Computed values

Calculations on Al3In3P4As2 (Cm, No. 8) with DFT-PBEsol yield a cell parameter a of 15.03 Å, a b of 4.055 Å and a c-axis length of 9.660 Å.
With DFT-PBE, we obtain for NiCoSi4 (I41/amd, No. 141) a cell parameter a of 5.399 Å, a c-axis length of 10.75 Å, a density of 4.874 g cm⁻³, an average nearest-neighbour interatomic distance of 2.327 Å and a shortest interatomic distance d_min of 2.324 Å.
With DFT-PBE, we obtain for Al3Ga3Fe2 (P2/m, No. 10) a cell parameter a of 6.276 Å, a b of 6.481 Å and a c-axis length of 6.285 Å.
With DFT-PBEsol, we obtain for a Mn dopant on a Ni site (site 2 of 2) in Ni3CoSi8 (Pmmm, No. 47) (substituted fraction x = 1/6) a cell parameter a of 3.774 Å, a b of 5.381 Å, a c-axis length of 7.556 Å, an avg. dopant–NN distance (8 neighbors) of 2.304 Å and a relative change in volume per atom of -0.048 %.
Calculations on Si substituting for Ga (site 2 of 2) in In2Ga2Se3Te (P3m1) (1 in 8) with PBE+D3(BJ) yield a cell parameter a of 3.980 Å, a c-axis length of 16.31 Å, an avg. dopant–NN distance (4 neighbors) of 2.458 Å and a relative change in volume per atom of 0.133 %.
Calculations on Ga substituting for Si (site 2 of 2) in MgZnSi2O6 (R3) (7.14% Ga) with DFT-PBE yield a cell parameter a of 4.818 Å, a c-axis length of 13.86 Å, an avg. dopant–NN distance (6 neighbors) of 1.988 Å and a relative change in volume per atom of 1.007 %.
Calculations on Sc4C3 (R-3m, No. 166) with DFT (LDA) yield a cell parameter a of 3.698 Å and a c-axis length of 27.00 Å.
Calculations on Al substituting for Ge (next to 2 Se and 1 Te) in a sheet of Ge4Se3Te (1 in 16) with DFT-PBEsol (remark: doubtful: the k-mesh, or the interpolation on it, may be too coarse) yield a cell parameter a of 7.992 Å, a b of 8.169 Å and a geometric thickness (center to center of the outermost atoms) of 3.089 Å.